Computed values

Crystal  System  Theory  Remark  Result
gaseous HOCO  name: hydroxyformyl radical  ωB97M-V//ωB97X-D3(BJ)  -  O 2p contribution to the orbital from which the electron is removed in vertical ionisation 36 %; C 2p contribution to the orbital from which the electron is removed in vertical ionisation 29 %; C 2s contribution to the orbital from which the electron is removed in vertical ionisation 21 %; H 1s contribution to the orbital from which the electron is removed in vertical ionisation 7 %; vacated-MO fraction outside the free atoms' occupied AO shells (vertical ionization) 4 %; r.m.s. radius of the orbital that loses an electron on vertical ionisation 1.3 Å
gaseous SiH3(OiPr)  name: isopropoxysilane  ωB97M-V//ωB97X-D3(BJ)  -  O 2p contribution to the orbital from which the electron is removed in vertical ionisation 57 %; H 1s contribution to the orbital from which the electron is removed in vertical ionisation 21 %; C 2p contribution to the orbital from which the electron is removed in vertical ionisation 18 %; r.m.s. radius of the orbital that loses an electron on vertical ionisation 1.8 Å
gaseous SbOCl3  name: trichlorooxoantimony  ωB97M-V//ωB97X-D3(BJ)  -  O 2p contribution to the orbital from which the electron is removed in vertical ionisation 87 %; Cl 3p contribution to the orbital from which the electron is removed in vertical ionisation 8 %; r.m.s. radius of the orbital that loses an electron on vertical ionisation 1.3 Å
gaseous MnO2F  name: fluorodioxomanganese  ωB97M-V//ωB97X-D3(BJ)  a ground state's spin is unsure; spin-contaminated  O 2p contribution to the orbital from which the electron is removed in vertical ionisation 74 %; Mn 3d contribution to the orbital from which the electron is removed in vertical ionisation 18 %; F 2p contribution to the orbital from which the electron is removed in vertical ionisation 5 %; r.m.s. radius of the orbital that loses an electron on vertical ionisation 1.5 Å
gaseous Mn(O2CH)2  name: bis(formato)manganese  ωB97M-V//ωB97X-D3(BJ)  -  O 2p contribution to the orbital from which the electron is removed in vertical ionisation 64 %; Mn 3d contribution to the orbital from which the electron is removed in vertical ionisation 33 %; r.m.s. radius of the orbital that loses an electron on vertical ionisation 1.6 Å
gaseous (COF)2  name: oxalyl fluoride  ωB97M-V//ωB97X-D3(BJ)  -  O 2p contribution to the orbital from which the electron is removed in vertical ionisation 79 %; F 2p contribution to the orbital from which the electron is removed in vertical ionisation 10 %; C 2s contribution to the orbital from which the electron is removed in vertical ionisation 5 %; r.m.s. radius of the orbital that loses an electron on vertical ionisation 1.8 Å
gaseous GaH2(OiPr)  name: dihydrido(isopropoxo)gallium  ωB97M-V//ωB97X-D3(BJ)  -  O 2p contribution to the orbital from which the electron is removed in vertical ionisation 66 %; C 2p contribution to the orbital from which the electron is removed in vertical ionisation 22 %; Ga 4p contribution to the orbital from which the electron is removed in vertical ionisation 6 %; r.m.s. radius of the orbital that loses an electron on vertical ionisation 1.5 Å
gaseous PO(OH)2  name: dihydroxooxophosphorus  ωB97M-V//ωB97X-D3(BJ)  -  O 2p contribution to the orbital from which the electron is removed in vertical ionisation 44 %; P 3p contribution to the orbital from which the electron is removed in vertical ionisation 24 %; P 3s contribution to the orbital from which the electron is removed in vertical ionisation 23 %; vacated-MO fraction outside the free atoms' occupied AO shells (vertical ionization) 7 %; r.m.s. radius of the orbital that loses an electron on vertical ionisation 1.6 Å